DFT results

Crystal; Symmetry; System; Functional; Result
MnCl2; C2/m; +1.2% biaxial strain in the (001) plane; rev-vdW-DF2; "maximum first-shell Cl–neighbour separation r_max 2.539 Å; (001) out-of-plane strain -0.930 %"
Bi4O4Cl3Br; Amm2; -3% biaxial strain in the (001) plane; PBE+D3(BJ); "maximum first-shell Cl–neighbour separation r_max 4.055 Å; (001) out-of-plane strain 4.825 %"
aluminium chloride; C2/m, no. 12; -0.75% (001) biaxial strain; PBE+D3(BJ); "maximum first-shell Cl–neighbour separation r_max 2.328 Å; (001) out-of-plane strain 0.179 %"
Cl₈HfZr; P1̄, no. 2; -; PBE+D3(BJ); maximum first-shell Cl–neighbour separation r_max 2.681 Å